DFT results

[SevenNet-l3i5 (machine-learned potential)] Ga1 Lu1 O3 [#194]: relative energy vs. the C2/m polymorph = -125.3 meV per atom
[r2SCAN] SrHOCl [P3m1]: relative energy vs. the C2/m polymorph = 24.87 meV per atom
[r2SCAN-L] nickel digermanide [#139] (remark: doubtful: it includes the strain energy of another functional's geometry): relative energy vs. the C2/m polymorph = 292.9 meV per atom
[LDA] cobalt(III) chloride [#148]: relative energy vs. the C2/m polymorph = 0.39 meV per atom